Calculated properties

orthorhombic K$_2$Au$_3$ (space group No. 71) | r2SCAN | density of states within about 0.2 eV of the Fermi energy 0.196 states/eV per atom
monoclinic CoNiAl$_2$ (space group No. 4), (001) facet, 18.3 Å slab | PBEsol | density of states within about 0.2 eV of the Fermi energy 0.717 states/eV per atom
Pd$_3$PtTe$_4$, (10$\bar{1}$0)-oriented slab, thickness t ≈ 7 Å | LDA | density of states within about 0.2 eV of the Fermi energy 0.493 states/eV per atom
PdAu (space group R-3m), (11-20) surface, 5.7 Å film | PBE (remark: doubtful) | density of states within about 0.2 eV of the Fermi energy 1.031 states/eV per atom
trigonal Si$_2$CGe (space group No. 156), (11$\bar{2}$0) facet, 8.6 Å slab | PBE+D3(BJ) | density of states within about 0.2 eV of the Fermi energy 0.178 states/eV per atom
monoclinic TiSn$_2$SSe$_5$ (space group No. 8), 2D form, 1 monolayer | LDA | density of states within about 0.2 eV of the Fermi energy 0.244 states/eV per atom
monoclinic AgAl$_4$ (space group No. 12), (100) facet, 12.3 Å slab | PBEsol | density of states within about 0.2 eV of the Fermi energy 0.426 states/eV per atom
Ba2LiOsO6 (space group Fm-3m) | PBEsol | density of states within about 0.2 eV of the Fermi energy 0.465 states/eV per atom
CoB, (010)-oriented slab, thickness t ≈ 11 Å | rSCAN | density of states within about 0.2 eV of the Fermi energy 0.495 states/eV per atom
monoclinic Ti$_5$VC$_6$ (space group No. 12), (010) facet, 13.6 Å slab | PBE | density of states within about 0.2 eV of the Fermi energy 0.306 states/eV per atom
VFeCoAl (space group F-43m), (110) surface, 4.0 Å film | LDA | density of states within about 0.2 eV of the Fermi energy 0.906 states/eV per atom | highest spin moment of any atom 0.001 μ_B
trigonal Ti$_2$NbAl$_3$ (space group No. 164), (10$\bar{1}$0) facet, 7.8 Å slab | PBE | density of states within about 0.2 eV of the Fermi energy 0.878 states/eV per atom
Cu3Zn (space group Pmmm) | PBE | density of states within about 0.2 eV of the Fermi energy 0.297 states/eV per atom
Ti2Pd3 (space group Cmcm) | PBE | density of states within about 0.2 eV of the Fermi energy 0.818 states/eV per atom
tetragonal MoGeSi (space group No. 107), (110) facet, 9.2 Å slab | PBE | density of states within about 0.2 eV of the Fermi energy 0.536 states/eV per atom
rutile IrO$_2$, (100) facet, 4.5 Å slab | PBE | density of states within about 0.2 eV of the Fermi energy 0.927 states/eV per atom